Compound	Symmetry	System	Method	Remark	Result	experiment
HfMoSe2Te2	P3m1	-	r2SCAN+rVV10	-	density of states N(E) averaged over approximately EF ± 0.2 eV 0.300 states/eV per atom	-
Tl	P63/mmc	-	LDA	-	density of states N(E) averaged over approximately EF ± 0.2 eV 0.403 states/eV per atom; mean carrier speed at the Fermi energy 11.87 10⁵ m/s	-
Ag2CuIn	Pmn2_1	-	PBE+D3	-	density of states N(E) averaged over approximately EF ± 0.2 eV 0.296 states/eV per atom	-
TiVSi4	Amm2	+2.4% biaxial strain in the (010) plane, other dimensions held	PBE	-	density of states N(E) averaged over approximately EF ± 0.2 eV 0.528 states/eV per atom	-
rock-salt ZrC	Fm-3m	+1.5% uniaxial strain along [001]	r2SCAN	-	density of states N(E) averaged over approximately EF ± 0.2 eV 0.134 states/eV per atom	-
MoReS4	-	two-dimensional (2D) nanosheet, -0.8% biaxial strain in its plane	r2SCAN	doubtful: the average over energy may be far from the value at the Fermi level itself, and can even change the other way	density of states N(E) averaged over approximately EF ± 0.2 eV 0.492 states/eV per atom	-
TiNbRu2	Pmma	-2% biaxial strain in the (001) plane	PBE	-	density of states N(E) averaged over approximately EF ± 0.2 eV 0.598 states/eV per atom; strain energy per atom 14.82 meV/atom; half-trace of the in-plane stress tensor (compression negative) -7.735 GPa	-
CaNi2P2	I4/mmm	+3.6% uniaxial strain along [001], other dimensions held	PBE	-	density of states N(E) averaged over approximately EF ± 0.2 eV 0.474 states/eV per atom; strain energy per atom 10.68 meV/atom; tension-positive uniaxial stress 5.954 GPa	-
Hf3Bi2S3	P-62m	-	PBE	-	density of states N(E) averaged over approximately EF ± 0.2 eV 0.242 states/eV per atom	-
NiAuSn8	C222	-1.5% uniaxial strain along [010]	PBE	-	density of states N(E) averaged over approximately EF ± 0.2 eV 0.368 states/eV per atom	-
CoAuRuAl	Pmmm	at 9 GPa	PBE	-	density of states N(E) averaged over approximately EF ± 0.2 eV 1.016 states/eV per atom; mean carrier speed at the Fermi energy 2.433 10⁵ m/s; spin polarization P close to the Fermi level -51.80 %; maximum site-projected spin moment 1.594 μB	-
Zn7Mg	P-6m2	-	PBE	-	density of states N(E) averaged over approximately EF ± 0.2 eV 0.225 states/eV per atom	-
TaNbC2	P-6m2	-	PBEsol	-	density of states N(E) averaged over approximately EF ± 0.2 eV 0.452 states/eV per atom; mean carrier speed at the Fermi energy 6.018 10⁵ m/s	-
AlB4N4P	R3m	-0.75% biaxial strain in the (0001) plane	GFN1-xTB (tight binding)	-	density of states N(E) averaged over approximately EF ± 0.2 eV 0.069 states/eV per atom; strain energy per atom 1.448 meV/atom; half-trace of the in-plane stress tensor (compression negative) -2.872 GPa	-
RuAl2Co	Fm-3m	at 20 GPa	r2SCAN	-	density of states N(E) averaged over approximately EF ± 0.2 eV 0.335 states/eV per atom; mean carrier speed at the Fermi energy 6.646 10⁵ m/s	-
CoFe	P2_1/m	-	r2SCAN	-	density of states N(E) averaged over approximately EF ± 0.2 eV 0.570 states/eV per atom; mean carrier speed at the Fermi energy 4.691 10⁵ m/s; spin polarization P close to the Fermi level -53.84 %; maximum site-projected spin moment 2.780 μB	Fe0.5Co0.5 (B2, Pm-3m): ordered moment = 3 μB (for Fe, ordered alloy, approximate value, polarised neutron diffraction)
PbSiGe2	P3m1	-	r2SCAN	-	density of states N(E) averaged over approximately EF ± 0.2 eV 0.111 states/eV per atom	-
InGaSbAs	P3m1	-	LDA	-	density of states N(E) averaged over approximately EF ± 0.2 eV 0.106 states/eV per atom	-
TeMoO6	-	two-dimensional (2D) nanosheet	PBE	-	density of states N(E) averaged over approximately EF ± 0.2 eV 0.216 states/eV per atom	-
AuInSSe	R3m	-	PBEsol	-	density of states N(E) averaged over approximately EF ± 0.2 eV 0.488 states/eV per atom; mean carrier speed at the Fermi energy 5.289 10⁵ m/s	-
TaSbSe5	I4mm	-	r2SCAN	-	density of states N(E) averaged over approximately EF ± 0.2 eV 0.445 states/eV per atom	-
CaMnFeP2	I-4m2	-2% biaxial strain in the (001) plane	PBE	-	density of states N(E) averaged over approximately EF ± 0.2 eV 0.894 states/eV per atom; strain energy per atom 9.451 meV/atom; half-trace of the in-plane stress tensor (compression negative) -4.950 GPa	-
TaMoS2Se2	Pm	-	r2SCAN	-	density of states N(E) averaged over approximately EF ± 0.2 eV 0.504 states/eV per atom	-
Ti3InN4	Pm-3m	-	PBE	-	density of states N(E) averaged over approximately EF ± 0.2 eV 0.481 states/eV per atom; arithmetic mean of the Voigt and Reuss shear moduli 139.0 GPa; polycrystalline Young's modulus (Hill) 349.0 GPa; elastic modulus C11 425.6 GPa; elastic modulus C12 143.4 GPa; elastic modulus C44 137.7 GPa	-
Ga2Al2N3As	Pm	-	LDA	-	density of states N(E) averaged over approximately EF ± 0.2 eV 0.066 states/eV per atom	-
AgCuNiSn	R3m	at 5 GPa	PBEsol	-	density of states N(E) averaged over approximately EF ± 0.2 eV 0.402 states/eV per atom	-
WC-type WN	-	+3% biaxial strain in the (0001) plane	LDA	doubtful: the k-mesh, or the interpolation on it, may be too coarse	density of states N(E) averaged over approximately EF ± 0.2 eV 0.504 states/eV per atom	-
InTaSe4	P-6m2	at 1 GPa	PBE+D3(BJ)	-	density of states N(E) averaged over approximately EF ± 0.2 eV 0.802 states/eV per atom	-
HfTiN	Cmmm	+1.5% biaxial strain in the (001) plane	rVV10	-	density of states N(E) averaged over approximately EF ± 0.2 eV 0.456 states/eV per atom	-
InGaAs2	R-3m	-0.8% biaxial strain in the (0001) plane	PBE+D4	-	density of states N(E) averaged over approximately EF ± 0.2 eV 0.546 states/eV per atom; mean carrier speed at the Fermi energy 7.745 10⁵ m/s; strain energy per atom 0.591 meV/atom; half-trace of the in-plane stress tensor (compression negative) -0.576 GPa	-
In2BiF	P4/nmm	-	LDA	-	density of states N(E) averaged over approximately EF ± 0.2 eV 0.255 states/eV per atom	-
ReVS4	P-6m2	-	LDA	-	density of states N(E) averaged over approximately EF ± 0.2 eV 0.871 states/eV per atom	-